With r2SCAN+rVV10 and r2SCAN, we obtain for C12H14N4 in P-1, triclinic an effective mass of the electron polaron of 2.2 m_0 and a m_pol (holes) of 4.4 m_0.
Calculations on LaMgPt in Pnma, orthorhombic with r2SCAN yield an electric field gradient Vzz at Pt of -23.7 ×10²¹ V/m² and a (Vxx − Vyy)/Vzz at the Pt site of 0.88.
With r2SCAN, we obtain for La4Ir6O19 in I23 an Ir NQCC (absolute value) of 533 MHz and a maximum iridium nuclear quadrupole resonance (NQR) frequency of 269 MHz.
With r2SCAN+U+rVV10, we obtain for CoOs2F12 in P-1, triclinic an electric field gradient Vzz at Os of -0.39 ×10²¹ V/m² and a (Vxx − Vyy)/Vzz at the Os site of 0.47.
With r2SCAN, we obtain for Sc4Cu2AuAl in R-3m an Au NQCC (absolute value) of 26.6 MHz and a maximum gold nuclear quadrupole resonance (NQR) frequency of 13.3 MHz.
With r2SCAN with HSE06 band edges, we obtain for Ta_Nb in Li4TaNb3O12 in R3, rhombohedral (3a (0, 0, 0.11), allowed μi giving the lowest defect ΔHf) (remark: further charges may be stable) a formation energy (EF = Eg/2) of -0.02 eV.
Calculations on K3DyBi2Se6 in C2/m, monoclinic with HSE06 (remark: 4f levels left out) yield a theoretical Eg^SOC of 1.90 eV and a theoretical smallest direct gap including spin–orbit coupling (SOC) of 1.98 eV.
Calculations on CoSb3 in Im-3 (at 300 K) with r2SCAN yield a 100 × τ_4ph⁻¹/τ_total⁻¹ for heat-carrying modes of 3 and an off-diagonal contribution to lattice thermal conductivity in percent of 1.
With r2SCAN, we obtain for Li2IrO3 in C2/c an energy spacing of the two uppermost valence bands of 0.00 eV.
Calculations on the 197Au Mössbauer spectrum of Ba3Au in P4/mmm with r2SCAN yield a quadrupole splitting (QS) at the Au site of -0.15 mm/s, an electric field gradient Vzz at Au of -1.38 ×10²¹ V/m² and a (Vxx − Vyy)/Vzz at the Au site of 0.00.
Calculations on Na2MnAuBr6 in P1, triclinic with r2SCAN+U+rVV10 yield a (Vxx − Vyy)/Vzz at the Mn site of 0.21, an electric field gradient Vzz at Au of -29.9 ×10²¹ V/m² and a (Vxx − Vyy)/Vzz at the Au site of 0.26.
Calculations on Y2CoIrAl4 in Amm2, orthorhombic with r2SCAN yield an Ir NQCC (absolute value) of 139 MHz and a maximum iridium nuclear quadrupole resonance (NQR) frequency of 69.8 MHz.
With HSE06 + SOC, we obtain for BaAu2SnS4 in C2221, orthorhombic an undoped thermopower at 600 K with ∇T along a of -562 μV K⁻¹, a Seebeck coefficient Sb of the undoped material at 600 K of 105 μV K⁻¹ and an intrinsic Seebeck coefficient along the c axis at 600 K of 104 μV K⁻¹.
Calculations on Cu2In2Se3S in C2, monoclinic with r2SCAN yield an rms displacement of Se along the a axis at 298 K of 0.106 Å, a b-axis RMS displacement of Se at 298 K of 0.104 Å, a root mean square atomic displacement (Se, ∥ c, 298 K) of 0.103 Å, an rms displacement of S along the a axis at 298 K of 0.104 Å, a b-axis RMS displacement of S at 298 K of 0.103 Å and a root mean square atomic displacement (S, ∥ c, 298 K) of 0.105 Å.
With r2SCAN, we obtain for Eu3AuO6 in P-1, triclinic an electric field gradient Vzz at Au of 15.7 ×10²¹ V/m², a (Vxx − Vyy)/Vzz at the Au site of 0.31, an Au NQCC (absolute value) of 208 MHz and a maximum gold nuclear quadrupole resonance (NQR) frequency of 106 MHz.
With r2SCAN, we obtain for TlNi2S2 in I4/mmm, tetragonal a colour coordinate b* of 6.
Calculations on gold-197 Mössbauer spectra of Pd2AuIn2 in Cmc21, orthorhombic with r2SCAN yield a quadrupole splitting (QS) at the Au site of 1.48 mm/s, an electric field gradient Vzz at Au of 13.6 ×10²¹ V/m² and a (Vxx − Vyy)/Vzz at the Au site of 0.40.
Calculations on I41md TaAs(001) on I23 Bi12GeO20(100) with r2SCAN+rVV10 yield an interfacial dipole of -0.05 eV.
Calculations on Fe5O7 in Cm, monoclinic with r2SCAN+U shifted to the HSE06 gap yield a direct contribution to the absorption coefficient at 589 nm of 4.7 per μm.
With r2SCAN, we obtain for Rb2KMgF6 in I4/m, tetragonal a spin-wave stiffness of 179 meV Å² and an A_exch of 0.41 pJ/m.
With r2SCAN, we obtain for gold-197 Mössbauer spectra of Ca3Au2Ga9 in Immm, orthorhombic a quadrupole splitting (QS) at the Au site of -0.77 mm/s, an electric field gradient Vzz at Au of -7.02 ×10²¹ V/m² and a (Vxx − Vyy)/Vzz at the Au site of 0.46.
Calculations on BaCrPdAs2 in I-4m2, tetragonal with r2SCAN + SOC yield a magneto-crystalline anisotropy energy density K_MCA of 0.69 MJ/m³ and an anisotropy energy E_ani of 0.49 meV per magnetic atom.
With r2SCAN + SOC, we obtain for Co5Ni6Pd in Cmmm a magneto-crystalline anisotropy energy density K_MCA of 0.19 MJ/m³, an anisotropy energy E_ani of 0.014 meV per magnetic atom, an anisotropy field of 0.37 T, a κ (magnetic hardness) of 0.38 and a theoretical (BH)_max of 266 kJ/m³.
With r2SCAN with HSE06 band edges, we obtain for interstitial N in InGa3N4 in Cm (in equilibrium with the phases into which the crystal would decompose) a defect formation energy at the valence band maximum (q = +3) of 1.40 eV.